Calculated properties

the surface reaction CH3OH(ads) + I(ads) → CH3O(ads) + HI(ads) on Mo(321) bearing 5.4 preadsorbed I per nm² (supercell area of 1.11 nm²) was studied in optB88-vdW//rev-vdW-DF2 (remark: the same calculation in rev-vdW-DF2 missed its lab check on clean surfaces' barriers), where its activation barrier from the separately adsorbed reactants equals 0.46 eV and its reverse activation barrier from the separately adsorbed products equals 0.27 eV.
Within RPBE//rev-vdW-DF2, the RhCl(PF3)2 + Al → Rh(PF3)2 + AlCl reaction with all species adsorbed on Rh(100) (remark: a bond is so stretched that an adsorbate may be little more than its pieces; the barrier may be far too high, as the path may not begin at the reactant's lowest pose) is found to have an activation barrier from the separately adsorbed reactants of 0.27 eV.
Within rev-vdW-DF2, the reaction Ir(cod)(Cp)* + O* → Ir(cyclo[CCH2CH2CHCHCH2CH2CH])(Cp)* + OH* on Ir(211) (cod: 1,5-cyclooctadiene) (remark: this method missed its lab check; an adsorbate's ring lies on the surface, and has nearly left its metal; the barrier may be far too high, as the path may not begin at the reactant's lowest pose) is found to have an activation barrier from the separately adsorbed reactants of 2.38 eV.
Within RPBE//rev-vdW-DF2, the reaction Ni(Me-amd)2* + H* → Ni(Me-amd)* + HMe-amd* on Ni/Si-terminated NiSi(010) (axes b < a < c) (HMe-amd: N,N'-dimethylacetamidine, Me-amd: N,N'-dimethylacetamidinate) (remark: the surface itself rearranges; may include a sideways shift of the top layer, which this method favours; only an estimate, as no saddle converged) is found to have an activation barrier from the separately adsorbed reactants of 0.82 eV.
the reaction NH3* + Cl* → NH2* + HCl* on the Al/Ru-terminated RuAl(110) surface was studied in optB88-vdW//rev-vdW-DF2 (remark: the same calculation in rev-vdW-DF2 missed its lab check), where its activation barrier from the separately adsorbed reactants equals 1.57 eV.
the reaction ZrCpCl3* + SiCl3* → ZrCpCl2* + SiCl4* on Si-terminated ZrSi2(021) (axes c < a < b) was studied in rev-vdW-DF2 (remark: this method missed its lab check; only an estimate, as no saddle converged; further bonds break past the saddle), where its activation barrier from the separately adsorbed reactants equals 0.68 eV.
Within rev-vdW-DF2, the reaction Hf(N(CH3)2)2Cp(NH)* + H* → Hf(N(CH3)2)Cp(NH)* + HN(CH3)2* on Hf/N-terminated HfN(100) (remark: this method missed its lab check; the barrier may be far too high, as the path may not begin at the reactant's lowest pose) is found to have an activation barrier from the separately adsorbed reactants of 1.85 eV.
Al(C2H5)3Cl* + ZrCl3* → Al(C2H5)2Cl* + Zr(C2H5)Cl3* on the Al-terminated D023 ZrAl3(110) surface was studied in RPBE//rev-vdW-DF2 (remark: the saddle is only one stage's, and another may be higher; DFT didn't follow the whole path), where its activation barrier from the separately adsorbed reactants equals 0.60 eV.
Within RPBE//rev-vdW-DF2, the reaction Ti(N(CH3)2)2Cl2* + H* → Ti(N(CH3)2)Cl2* + HN(CH3)2* on Al-terminated γ-TiAl(110) precovered with 6.6 H per nm² (supercell area of 1.37 nm²) (remark: the layer rearranges into a lower form than its reference; the layer has a lower arrangement that the search missed; the barrier may be too low, as DFT didn't follow the whole path; DFT didn't follow the whole path) is found to have an activation barrier from the separately adsorbed reactants of 1.75 eV.